Computed values

- ScCsO2 (I-42d): HSE06 theoretical E_g 5.3 eV
- C15H7N5Se (P2_1): G0W0 from r2SCAN offset of the lowest direct bandgap above the fundamental bandgap in one-shot GW before excitonic corrections 0.02 eV
- α-AlNaH4: r2SCAN decomposition energy per H2 released 0.32 eV per molecule, mass loss as H2 in the first decomposition step 2.24 %
- Co2O(PO4) (C2/c): r2SCAN largest altermagnetic band splitting 0.35 eV, average AM spin splitting 0.068 eV, energy by which the lowest altermagnetic ordering is favored over its best non-AM competitor 58.2 meV per magnetic atom
- CoFe2Si (Cmcm): PBEsol formation energy per atom -0.3 eV atom⁻¹
- AlW3 (Pm-3n): r2SCAN magnetic moment per atom 0.0 Bohr magnetons per atom
- Fe3TiO6 (Cm): r2SCAN+U shear modulus μ 47 GPa, modulus of elasticity 128 GPa
- GeSe2S (P2_12_12_1): r2SCAN D_calc 3.88 g cm⁻³, cohesive energy per atom 3.18 eV atom⁻¹
- CsZnSb (P63/mmc): r2SCAN+rVV10 theoretical minimum direct energy gap 0.89 eV
- CuGeO3 (Pnma): r2SCAN+U+rVV10 shear modulus μ 52 GPa, modulus of elasticity 136 GPa
- ScSr2O3Cl (P4/nmm): r2SCAN+rVV10 magnetic moment per atom 0.0 Bohr magnetons per atom
- α-Mo3Bi2O12: r2SCAN+rVV10 D_calc 6.37 g cm⁻³, energy above the convex hull of competing phases -6 meV atom⁻¹, cohesive energy per atom 5.32 eV atom⁻¹; vs observed: density 5.99 g/cm³ (α, monoclinic, pycnometry)